First-principles data

Q: What does r2SCAN+rVV10 give for rhombohedral InCdSbTe in R3m, no. 160?
A: The density is 5.70 g/cm³, the energy above competing phases is 17 meV/atom and the cohesive energy is 2.66 eV/atom.

Q: What does r2SCAN give for rhombohedral ZnYPO in R-3m, no. 166?
A: The density is 5.09 g/cm³, the energy above competing phases is -39 meV/atom and the cohesive energy is 5.04 eV/atom.

Q: What does r2SCAN+rVV10 give for Na2ZrBr6 in R-3?
A: The density is 3.81 g/cm³, the energy above competing phases is -14 meV/atom and the cohesive energy is 3.60 eV/atom.

Q: What does r2SCAN give for tetragonal GaBe₂CuSe₄ in I-4, no. 82?
A: The density is 5.02 g/cm³, the energy above competing phases is 18 meV/atom and the cohesive energy is 3.79 eV/atom.